Computed values

compound & symmetry & case & method & result \\
\hline
monoclinic IrP$_{2}$ & P2$_{1}$/c, monoclinic & (010) slab, film thickness 14.5 Å & r2SCAN+D3(BJ)-ATM & work function 5.10 eV \\
hexagonal Ba$_{3}$In$_{5}$ & P6$_{3}$/mmc, hexagonal & Ga$_\text{In}$ (3-fold site), 1 of 20 replaced & r2SCAN & density of states within about 0.4 eV of the Fermi level 0.484 states/eV per atom \\
hexagonal Y$_{6}$RuSb$_{2}$ & P-62m, hexagonal & Ru$_\text{i}^{×}$, cell size N$_{atoms}$ = 27 & HSE06 & density of states within about 0.4 eV of the Fermi level 0.633 states/eV per atom \\
beta-MoB & - & (100) slab, film thickness 9.4 Å & PBEsol & density of states within about 0.2 eV of the Fermi level 0.562 states/eV per atom \\